Computed values

crystal  space group  theory  result  measured
monoclinic B8S15  Cm  r2SCAN  computed Kane energy parameter of the lowest vertical band-to-band transition 0.42 eV  -
orthorhombic Lu2Te3  Fddd  r2SCAN+rVV10  crystallographic density Dx 7.49 g/cm³; E_coh 4.89 eV per atom  density 7.8 g/cm³
trigonal Ac2O2Te  P-3m1  DD-r2SCANH with spin-orbit coupling  offset of the lowest direct gap above the band gap computed with DD-r²SCANH 0.12 eV  -
TlSe-type InGaSe2  I4/mcm  vdW-DF-cx  total magnetic moment per atom 0.00 μ_B/atom  -
tetragonal ThTcPO  P4/nmm  r2SCAN  crystallographic density Dx 9.50 g/cm³; energy relative to competing phases 3 meV atom⁻¹; total DOS at the Fermi energy 0.43 per eV per atom  -
MoNi5Al6  P4/mmm  r2SCAN  formation energy per atom -0.58 eV per atom  -
NaCuZn3Te4  P63mc  HSE06+D3  volume per atom 25.1 Å^3/atom  -
tetragonal HfNi2Si2  I4/mmm  r2SCAN  electron-phonon resistivity at 300 K 12.0 μΩ·cm  -